DFT results

Task: estimate the r²SCAN with semicore states result for an In atom (bonded to 5 O at 2.08 to 2.32 Å) in amorphous In-Ga-Zn oxide (In:Ga:Zn = 3:2:1) (defect-free, quenched sample 1) (remark: such values missed their lab check, which had only other elements; a learned potential made the glass).
Answer: indium-115 quadrupolar coupling C_Q -308 MHz